Calculations on CaSn₂Sb in P4/mmm with HSE06 yield a bulk modulus of 49 GPa.